DFT results

[r2SCAN meta-GGA] rhombohedral Na4 S8 Sm3 Tm1 in R-3m, no. 166: NN Tm–S separation = 2.73 angstrom, NN Sm–S separation = 2.79 angstrom, NN Na–S separation = 2.91 angstrom
[r2SCAN meta-GGA] trigonal Ca2 Pd6 Sn1 in P-3m1, no. 164: NN Pd–Sn separation = 2.59 angstrom, NN Ca–Pd separation = 3.00 angstrom
[r2SCAN+rVV10] C12H16N6O6 in P21/c: NN C–H separation = 1.08 angstrom, NN O–N separation = 1.23 angstrom, NN C–N separation = 1.32 angstrom, NN C–O separation = 1.42 angstrom
[r2SCAN meta-GGA] tetragonal In5 Pd1 Y1 in P4/mmm, no. 123: NN Pd–In separation = 2.79 angstrom, minimum In–In interatomic distance = 3.01 angstrom, NN Y–In separation = 3.22 angstrom
[r2SCAN meta-GGA] orthorhombic B6 Rh1 Y2 in Pbam, no. 55: minimum B–B interatomic distance = 1.73 angstrom, NN Rh–B separation = 2.36 angstrom, NN Y–B separation = 2.62 angstrom
[r2SCAN meta-GGA] Mg3Ag5 in P4/mmm: NN Mg–Ag separation = 2.83 angstrom
[r2SCAN+rVV10] triclinic Br8 Pu1 Rb1 Sn2 in P-1, no. 2: NN Sn–Br separation = 2.70 angstrom, NN Pu–Br separation = 2.81 angstrom, NN Rb–Br separation = 3.26 angstrom
[r2SCAN meta-GGA] orthorhombic Ag2 Ge4 Pd2 Sr3 in Immm, no. 71: minimum Ge–Ge interatomic distance = 2.45 angstrom, NN Pd–Ge separation = 2.51 angstrom, NN Ag–Ge separation = 2.59 angstrom, NN Sr–Ag separation = 3.36 angstrom, NN Sr–Pd separation = 3.36 angstrom
[r2SCAN+U] rhombohedral Ba3 Fe1 O6 Rh1 in R-3c, no. 167: NN Rh–O separation = 2.07 angstrom, NN Fe–O separation = 2.10 angstrom, NN Ba–O separation = 2.63 angstrom
[r2SCAN meta-GGA] orthorhombic Ca1 Co1 Ge2 in Cmcm, no. 63: NN Co–Ge separation = 2.27 angstrom, NN Ca–Ge separation = 3.11 angstrom
[r2SCAN+U] triclinic O8 Ra3 Ti3 in P-1, no. 2: NN Ti–O separation = 1.86 angstrom, NN Ra–O separation = 2.85 angstrom
[r2SCAN meta-GGA] trigonal Al1 Ba1 Np1 O6 in P312, no. 149: NN Al–O separation = 1.92 angstrom, NN Np–O separation = 2.01 angstrom, NN Ba–O separation = 2.70 angstrom
[r2SCAN+rVV10] monoclinic Ag5 Bi1 Te6 in C2/m, no. 12: NN Ag–Te separation = 2.85 angstrom, NN Bi–Te separation = 3.07 angstrom
[r2SCAN meta-GGA] EuRh6Si4 in P-6m2: NN Rh–Si separation = 2.42 angstrom, NN Eu–Rh separation = 3.08 angstrom
[r2SCAN+U+rVV10] K2Cu(C2O4)2·4H2O in P21/c: NN H–O separation = 0.97 angstrom, NN C–O separation = 1.23 angstrom, NN Cu–O separation = 1.94 angstrom, NN K–O separation = 2.72 angstrom
[r2SCAN meta-GGA] K2Tm(CO3)(PO4) in P21/m: NN C–O separation = 1.24 angstrom, NN P–O separation = 1.54 angstrom, NN Tm–O separation = 2.19 angstrom, NN K–O separation = 2.58 angstrom